Benchmark for Ta4AlC3 MAX phase

Young's modulus: calculated: DFT-LDA 405 GPa; AM05 397 GPa; optB86b-vdW 377 GPa; PBE0 398 GPa; vdW-DF-cx 386 GPa; HSE06+D3 443 GPa; r2SCAN meta-GGA 393 GPa; vdW-DF2 310 GPa; GGA-PBE 369 GPa; r2SCANh 401 GPa; GGA-PBEsol 394 GPa; vdW-DF3-opt2 378 GPa; HSE06 hybrid DFT 404 GPa; OFR2 383 GPa | lab: 324 GPa (β, 413 MAX phase)
Band gap: calculated: HSE06 hybrid DFT 0.00 eV; GGA-PBEsol 0.00 eV; GGA-PBE 0.00 eV; DFT-LDA 0.00 eV; rev-vdW-DF2 0.00 eV; r2SCAN+SOC 0.00 eV; OFR2 0.00 eV; r2SCAN meta-GGA 0.00 eV; r2SCAN+rVV10 0.00 eV | lab: 0 eV (β, metallic, no gap)
Density: calculated: r2SCAN meta-GGA 12.78 g/cm³; OFR2 12.86 g/cm³; r2SCAN+rVV10 12.86 g/cm³; GGA-PBE 12.64 g/cm³; GGA-PBEsol 12.95 g/cm³ | lab: 12.92 g/cm³ (α, theoretical density from lattice parameters); 13.36 g/cm³ (β, 413 MAX phase, theoretical density from lattice parameters); 13.2 g/cm³ (β, 413 MAX phase)